Computed values

DFT-r2SCAN predicts that a (112) slab of As₄BeGe₂Zn (I4̄) (remark: may be polar) has a γ_surf of 0.92 J/m^2.
DFT-r2SCAN gives a (001) slab of AlPt₅Ti (P4/mmm) a γ_surf of 1.97 J/m^2.
DFT-r2SCAN gives a (110) slab of Ag₃₂AuF₃₉Li₈ (P4) a γ_surf of 0.47 J/m^2.
r2SCAN+rVV10 gives a (100) slab of O₃TaTl (Pm3̄m) a γ_surf of 0.86 J/m^2.
r2SCAN+rVV10 gives a (0001) slab of LiNaSc₂Te₄ (R3̄m) a γ_surf of 0.38 J/m^2.
DFT-r2SCAN predicts that a (001) slab of As₂K₂PdS₅ (Cmcm) has a γ_surf of 0.23 J/m^2.
DFT-PBEsol predicts that a (010) slab of Na₇O₆P (Cc) has a γ_surf of 0.59 J/m^2.
DFT-r2SCAN gives a (001) slab of GeO₆Sr₂Ti (P4/mmm) a γ_surf of 1.17 J/m^2.
r2SCAN+rVV10 predicts that the (11-20) surface of SnGeTeS (R3m) has a γ_surf of 0.43 J/m^2.
DFT-r2SCAN predicts that a (100) slab of As₄O₁₇Sr₁₀ (P1) has a γ_surf of 0.56 J/m^2.
DFT-PBEsol predicts that the (110) surface of Nb4SiS4 (I4/mcm) has a γ_surf of 0.01 J/m^2.
DFT-r2SCAN predicts that a (001) slab of AlCo₂Mn₂ (I4/mmm) has a γ_surf of 1.48 J/m^2.